Simulation summary

Crystal; Case; Method; Remark; Result
SiI3CH3_ads → SiI2CH3_ads + I_ads on silicon-terminated tetragonal MoSi2(112); -; RPBE//rev-vdW-DF2; not checked against measurements; reaction energy relative to isolated adsorbed species, without coadsorbate interactions -1.50 eV
α-cristobalite SiO2(101) with 4.9 single silanols per nm²; etch step (*O)3Si(CF3) + H2O(g) → (*O)3Si(OH) + CHF3(g) (H2O replacing CF3), 1.63 nm² cell; rev-vdW-DF2//r²SCAN+rVV10; not checked against measurements; "ΔE_ads prior to reaction (< 0 when bound) -0.52 eV; energy of the separated products relative to the separated reactants -1.41 eV; final-state energy relative to the separated reactants (products still adsorbed) -1.67 eV; desorption energy of the gas-phase product 0.26 eV"
TaH2 surface species on a TaSi2(10-12) slab with silicon termination; -; RPBE//rev-vdW-DF2; "the same calculation in rev-vdW-DF2 missed its lab check; the surface itself rearranges"; E_f relative to Ta(s) and H2(g) -0.02 eV
gas-phase reaction AlH2(NHMe) → AlH + MeNH2; -; CCSD(T)//PBE0-D3(BJ); not checked against measurements; ΔrH(298 K) 212.3 kJ/mol
amorphous indium gallium zinc oxide with an atomic ratio of In:Ga:Zn = 1:1:2; "O atom (bonded to 1 Ga and 3 Zn; to 1 Ga and 2 Zn without the defect; 2.60 Å from the defect) at interstitial H (charge -1; as H on metal; nearest metals Zn at 1.7 Å, In at 1.9 Å, Ga at 2.9 Å, Zn at 3.4 Å and Zn at 3.5 Å)"; r2SCAN meta-GGA; "such values missed their lab check; a learned potential made the glass; usually not the lowest form at this charge"; "¹⁷O C_Q -2.59 MHz; η_Q 0.42"
aqueous oxidation of the Ge-Ge bond of GeH3-GeH3 (a cluster model of germanium) by HO2⁻; oxidation by a one-step mechanism, 1 mol dm⁻³ etchant, 3 explicit water molecules added; PBE0-D3(BJ)/SMD//B3LYP-D4; "this method missed its lab check; ωB97M-V's barriers for Ge and SiGe are far above those from measured etch rates"; "Gibbs free energy barrier at 25 °C (largest rise from the reactants or any preceding minimum) 110.8 kJ/mol; log10 k (Eyring, per bond, k in s⁻¹, 25 °C, 1 M etchant) -6.6"
a free-standing (001) film of 2 cation layers cut from polar orthorhombic (Pca21) Hf0.5Zr0.5O2; polar axis c, Hf and Zr in alternate planes, with 2 × (O replaced by 2 F) on each face per 26 Å² cell, faces named by its polarization as cut; HSE06 on r²SCAN+rVV10 geometries; "not checked against measurements; the film left that phase as it relaxed, and what it became depends on the search; rough, as the bare film leaves this phase"; reaction energy relative to the bare film per O replaced by 2 F, consuming HF and releasing H2O (negative if favorable) -2.202 eV
non-crystalline In-Ga oxide of metal composition In:Ga = 1:2; "O atom (neighbours Ga at 1.84 Å (which has 5 O), Ga at 1.87 Å (5 O), In at 2.19 Å (6 O); H at 2.29 Å; 2.29 Å from the defect) at interstitial H (charge 0; as H on metal; nearest metals Ga at 2.0 Å, Ga at 2.7 Å, Ga at 2.8 Å, Ga at 3.0 Å and Ga at 3.1 Å)"; r2SCAN meta-GGA; "a learned potential made the glass; this form is never the stable one in HSE06"; "s contribution to the local spin moment in the PAW sphere 0.003 electrons; p contribution to the atom's net spin in its projector augmented-wave (PAW) sphere 0.042 electrons"
the reaction Si2H6* + F* → SiH3SiH2* + HF* on Ru/Si-terminated CsCl-type RuSi(110); -; r²SCAN+rVV10//rev-vdW-DF2; "the same calculation in rev-vdW-DF2 missed its lab check; an adsorbate has partly split"; E_a relative to separately adsorbed reactants 1.50 eV
the gas-phase dissociative electron attachment e⁻ + MoO2MeCl → Mo(O)MeCl + O⁻; -; PBE0-D3(BJ)//ωB97X-D3(BJ); not checked against measurements; reaction threshold energy from thermochemistry at 0 K 4.84 eV
germanium-I; nearest-neighbor v_Ge–C_Ge pair, μ_tot(q = -1) = 1 μB, μ_tot(q = -2) = 2 μB; HISS; "the spin is unsure; from an extrapolated curve; such barriers missed their lab check, and real ones can be far lower"; electron capture barrier E_b (classical, CCD, initial charge state q = -1) 0.25 eV
amorphous indium gallium zinc oxide with an atomic ratio of In:Ga:Zn = 2:1:1; "O atom (bonded to 2 In and 1 Ga; 2.38 Å from the defect) at an O vacancy (charge +2; the missing O was bonded to 3 In and 1 Zn; nearest metals Zn at 2.1 Å, In at 2.2 Å, In at 2.8 Å, In at 2.9 Å and Ga at 3.1 Å)"; LAK on r²SCAN geometries; "such values missed their lab check; a learned potential made the glass; includes a lasting rearrangement of the glass"; ¹⁷O C_Q 4.60 MHz
NH3 adsorbate on non-crystalline HfO2 with an areal density of 6.7 OH groups per nm²; associative (non-dissociative) adsorption at 0.84 nm⁻²; r²SCAN+rVV10; one small patch, and a learned potential made the glass; "net atoms-in-molecules (Bader) charge on the adsorbate 0.07 e; vacuum level shift upon adsorption -0.35 eV"
amorphous In-Ga oxide (In:Ga = 1:1); "O atom (bonded to 1 In and 2 Ga; 2.55 Å from the defect) at interstitial H (charge -1; as H on metal; nearest metals In at 1.9 Å, In at 2.0 Å, Ga at 2.6 Å, In at 2.9 Å and Ga at 3.4 Å)"; LAK on r²SCAN geometries; "such values missed their lab check; a learned potential made the glass; usually not the lowest form at this charge; includes a lasting rearrangement of the glass"; ¹⁷O C_Q 5.28 MHz
amorphous Ga-Zn oxide (Ga:Zn = 1:1); "Ga atom (neighbours O at 1.84, 1.84, 1.85 and 1.87 Å; nearest metal Ga at 3.18 Å; 3.1 Å from the defect) at interstitial H (charge 0; as H on metal; nearest metals Zn at 1.7 Å, Zn at 2.0 Å, Ga at 3.0 Å, Ga at 3.1 Å and Ga at 3.1 Å)"; HSE06 on r²SCAN geometries; "a learned potential made the glass; this method's Ga and In couplings were 30 to 70% too small in two measured radicals; the isotropic part lacks core polarization; this form is never the stable one in HSE06"; "⁶⁹Ga isotropic hyperfine coupling constant -13.3 MHz; gallium-69 principal hyperfine value of least magnitude -12.2 MHz; ⁶⁹Ga HFC tensor principal value of intermediate magnitude -13.4 MHz; ⁶⁹Ga hyperfine coupling A_zz (largest-magnitude principal value) -14.2 MHz"
silicon-I; nearest-neighbor v_Si–Sn_Si pair, charge -1, spin 1/2, about C2h symmetry, nucleus: Si with 4 Si at 2.35 to 2.36 Å, 3.9 Å from the atom with the most spin, mean of 4 alike; PBEsol on HSE06 geometries; sensitive to the k-mesh; local spin population from Voronoi analysis 0.015 electrons